Simulation summary

Cs3CuF6 (P-1), at 2 GPa | DFT (r2SCAN) | lowest ω_opt(Γ) (< 0 if imaginary): 35.09 cm⁻¹